crystal	space group	system	method	remark	result
am-InGaZnO<sub>4</sub>	-	O atom (bonded to 2 In, 1 Ga and 1 Zn; 3.36 Å from the defect) at an O vacancy holding one H (charge -1; as H on metal; the missing O was bonded to 3 In and 1 Ga; nearest metals Ga at 2.0 Å, Ga at 2.2 Å, In at 2.3 Å, In at 2.3 Å and In at 2.9 Å)	r2SCAN meta-GGA	such values missed their lab check; a learned potential made the glass; metals trap two of the electrons, and in HSE06 such forms are almost never as stable as charge +1; includes a lasting rearrangement of the glass	electric quadrupole coupling constant C_Q of the O-17 nucleus 2.42 MHz; quadrupole asymmetry parameter η 0.13
H<sub>2</sub>O* + Cl* → HCl* + OH* step on the (321) surface of Mo	-	-	harmonic transition-state theory on rev-vdW-DF2	this method missed its lab check on barriers	log10 of the forward reaction rate per site in s⁻¹ at unit coverages and 200 °C 2.0; log10 of the forward reaction rate per site in s⁻¹ at unit coverages and 300 °C 3.7; log10 of the forward reaction rate per site in s⁻¹ at unit coverages and 400 °C 5.0; 300 °C reverse rate constant per site at unit coverages, log10(k/s⁻¹) 12.1
wurtzite GaN containing 16.7 at.% lutetium relative to total cations	-	film orientation (0001), +1% biaxial strain, Ga<sub>40</sub>Lu<sub>8</sub>N<sub>48</sub> simulation cell, one quasi-random structure	r2SCAN meta-GGA	not checked against measurements	a lattice parameter 3.305 Å; c-axis lattice constant 5.202 Å
amorphous SiO2 with 4.1 OH per nm²	-	full inhibitor layer of chlorotrimethylsilane (bound by SiMe3Cl + H* → SiC3H9* + HCl), 1.45 nm² cell, 2.8 molecules per nm²	r2SCAN+rVV10	this method missed its lab check on layers' densities and losses; one patch of a glass that a learned potential made; the slab has a lower form; this layer may not form	reaction energy per molecule, averaged over the layer -0.17 eV; re-adsorption reaction energy of the least strongly bound molecule 0.05 eV
bare Cu(111) vs. hydroxylated m-ZrO<sub>2</sub>(-111), σ(μ-OH) = 4.5 nm⁻²	-	initial uptake of trichloro(cyclopentadienyl)hafnium with no inhibitor, precursor partial pressure 10 Pa	transition-state theory on rev-vdW-DF2//r2SCAN+rVV10 (no better than guessing on published processes)	this method missed its lab check on sticking probabilities; first steps on ideal surfaces, not a film's selectivity; the limits are for a further step that takes 1 s or no time; this approach missed its lab check on selectivity; uptake on ZrO2 may be too high	lower bound on the uptake rate on Cu(111) relative to that on ZrO<sub>2</sub> at 150 °C, as log10 -9.6; lower bound on the uptake rate on Cu(111) relative to that on ZrO<sub>2</sub> at 250 °C, as log10 -11.2; lower bound on the uptake rate on Cu(111) relative to that on ZrO<sub>2</sub> at 350 °C, as log10 -12.2; upper bound on log10 of the uptake-rate ratio, Cu(111) to ZrO<sub>2</sub>, at 150 °C -0.1; upper bound on log10 of the uptake-rate ratio, Cu(111) to ZrO<sub>2</sub>, at 250 °C -0.6; upper bound on log10 of the uptake-rate ratio, Cu(111) to ZrO<sub>2</sub>, at 350 °C -1.3
Pca2₁ ZrO<sub>2</sub> with 6.25% Ge on the cation sites	-	film orientation (001), -3% biaxial strain, Zr<sub>30</sub>Ge<sub>2</sub>O<sub>64</sub> simulation cell, one quasi-random structure	DFT (PBEsol)	not checked against measurements	direction-averaged clamped-strain static permittivity 24.8; static dielectric constant normal to the film at fixed strain 29.5; direction-averaged optical permittivity 5.49; clamped static relative permittivity along a (long axis) 20.0; static dielectric tensor component ε<sub>22</sub> at constant strain 25.1; static dielectric constant along the polar c axis at fixed strain 29.5
Mo interstitial in a-GeSe<sub>2</sub>	-	ground-state site in each structural model, averaged over models	DD-PBE0 on r2SCAN geometries	not checked against measurements; a learned potential made the glass; the guest binds to a flaw of the glass in some cells; inside a band	ε(+2/+3) − E<sub>v</sub> -0.30 eV
Al in place of one Ni atom 1.7 Å below the Ni/Si-terminated NiSi(111) surface	-	axes b < a < c	rev-vdW-DF2	this method missed its lab check on pure metals; metastable, as a structure with a displaced host atom lies lower	Al-on-Ni substitutional formation energy E<sub>form</sub> with chemical potentials from the elemental solids (Ni ferromagnetic) 1.48 eV; E<sub>segr</sub> from a like site at 4.0 Å depth to this site (negative if exothermic) -0.41 eV
otherwise hydrogen-terminated Si(110) surface	-	reaction SiH2Cl* + H* → SiH2* + HCl(g) (elimination from an adsorbed fragment; the group's Cl leaves with the other site's H, and its Si atom bonds to that site) at two bonded surface atoms (Si-SiH2Cl and Si-H), surface supercell of 1.25 nm²	HSE06-D3(BJ)//r2SCAN+rVV10	not checked against measurements; a lower path may exist	activation energy E<sub>a</sub> 2.88 eV; barrier for the back reaction of the adsorbed products 0.59 eV
wurtzite ZnO with Li on 16.7% of the cation sites and B on 16.7% of the cation sites	-	stress-free, one quasi-random Zn32Li8B8O48 cell	DFT (PBEsol)	not checked against measurements	basal-plane static dielectric constant at fixed strain 10.01; static relative permittivity ε<sub>r</sub> along c at constant strain 10.60
the gas-phase dissociative electron attachment e⁻ + ZrCpH → ZrCp⁻ + H	-	-	CCSD(T)//ωB97X-D3(BJ)	not checked against measurements	E<sub>th</sub> (thermochemical, 0 K) 2.39 eV
4H-SiC	P6<sub>3</sub>mc	vacancy–O defect pair (Va<sub>Si</sub>–O<sub>C</sub>), 4H polytype, charge +1, spin 3/2, on the hexagonal site of C and the quasi-cubic site of Si, about Cs symmetry, nucleus: Si with 4 C at 1.84 to 1.89 Å, 1.84 Å from the atom with the most spin, mean of 3 alike	PBEsol on HSE06 geometries	a state with opposed spins is lower; not HSE06's ground state; the isotropic part lacks core polarization	isotropic ²⁹Si hyperfine parameter A<sub>iso</sub> 8.65 MHz; anisotropic ²⁹Si hyperfine constant b (A∥ = a + 2b) 0.03 MHz
NbC	Fm-3m	Co migration by the vacancy mechanism, on C's site, paired with a vacancy of C	r2SCAN meta-GGA	not checked against measurements	solute–vacancy binding energy (positive = attractive) -0.01 eV
HfO<sub>2</sub> in non-crystalline form	-	reaction Hf-O + H2 → Hf-H + H-O of one molecule with one Hf-O bond, single site chosen for a low-energy product: bond length 1.91 Å, Hf under attack with 6 O neighbors, departing O with 2 Hf neighbors and a bond angle of 140°	r2SCAN on r2SCAN+rVV10 geometries	barely checked against measurements; a learned potential made the glass; other bonds change too; probably about 0.2 eV too low, to judge by coupled cluster on molecules; the search is unsure in glasses with a metal; includes the molecule's move from another atom, where it may react more easily; the attacked bond doesn't fully break	reaction barrier measured from the molecule's most stable state beside the bond 0.86 eV
bare Ru(0001)	-	band of the symmetric C-H stretch of CH3 bonded to three Ru (one mode per cell) at the reacting site before the step Me* + H* → CH4 (earlier: CH4 dissociates at a bond to H), 1.0 nm² cell	rev-vdW-DF2	such values missed their lab check in r2SCAN+rVV10	harmonic vibrational frequency 2658 cm^-1
rutile GeO<sub>2</sub>	-	H–vacancy defect pair (H<sub>i</sub>–Va<sub>Ge</sub>), charge -2, spin 1/2, about Cs symmetry, nucleus: O with 3 Ge at 1.87 to 1.91 Å, 2.66 Å from the atom with the most spin, mean of 2 alike	r2SCAN on HSE06 geometries	-	¹⁷O C<sub>Q</sub> 7.33 MHz; spin-up minus spin-down electron count in the atom's Voronoi cell 0.024 electrons
HNMe2 adsorbed on bare bixbyite In2O3(111)	-	associative (non-dissociative) adsorption at 0.56 nm⁻²	r2SCAN+rVV10	-	net Bader charge of the adsorbate 0.11 e; adsorbate-induced shift of the vacuum level -0.52 eV
isolated neutral Ge–Mo atom pair	-	b = 0 trajectory on the lowest electronic state found, as a function of relative translational energy	scalar-relativistic MP2	not checked against measurements	minimum internuclear distance at a collision energy of 1000 eV 0.616 Å
zinc-blende AlP	-	Ta substituting for Al (Ta<sub>Al</sub>), charge-neutral, N↑ − N↓ = 2	HSE06 (partly with r2SCAN force constants) + T-matrix	not checked against measurements; leaves out scattering by the defect's spin or reorientation	phonon-scattering resonance frequency f<sub>res</sub> 2.1 THz
monoclinic Ga<sub>2</sub>O<sub>3</sub>	-	interstitial Li (Li<sub>i</sub>), BTE-RTA, T = 300 K, q = +1, n<sub>def</sub> = 1e20 cm⁻³, carrier-phonon scattering not included	r2SCAN + T-matrix and Boltzmann transport	this method missed its lab check on dopants that give free carriers; the defect's scattering is probably a little low	phonon frequency at 50% thermal conductivity accumulation 2.1 THz; phonon mean free path at 50% cumulative thermal conductivity 83 nm
gas-phase abstraction Ru(CH2CHCHCH2)(PhEt) + H → Ru(cyclo[C(CHCH3)CHCHCHCHCH])(CH2CHCHCH2) + H2	-	PhEt: ethylbenzene	ωB97M-V//ωB97X-D3(BJ)	-	Eckart tunneling coefficient of the highest-lying transition state at 100 °C 3.6; Eckart tunneling coefficient of the highest-lying transition state at 200 °C 2.2; Eckart tunneling coefficient of the highest-lying transition state at 300 °C 1.7; Eckart tunneling coefficient of the highest-lying transition state at 400 °C 1.5
Ti2CN	I41/amd	Ru migration by the vacancy mechanism, an ordered alloy, on Ti's site, paired with a vacancy of Ti	r2SCAN meta-GGA	this method missed its lab check	diffusion activation energy at constant vacancy concentration 3.83 eV
amorphous oxide of In and Ga in the atomic ratio 2:1	-	O atom (bonded to 1 In and 2 Ga; 2.90 Å from the defect) at an O vacancy (charge 0; the missing O was bonded to 1 In and 2 Ga; nearest metals In at 1.7 Å, Ga at 1.8 Å, Ga at 2.5 Å, Ga at 3.3 Å and In at 3.4 Å)	LAK on r2SCAN geometries	such values missed their lab check; a learned potential made the glass; includes a lasting rearrangement of the glass	electric quadrupole coupling constant C_Q of the O-17 nucleus 4.92 MHz
N-vacancy defect near the interface between Si<sub>4</sub>O<sub>5</sub>N<sub>2</sub> and Si(001)	-	0.4 Å from interface 1 in a-Si<sub>4</sub>O<sub>5</sub>N<sub>2</sub>, coordinated by 3 Si	HISS	one site in one model; the defect moves or rebonds away from this site; the same calculation in HSE06 missed its lab check	effective electron correlation energy, U_eff, of the defect in charge state 0 0.20 eV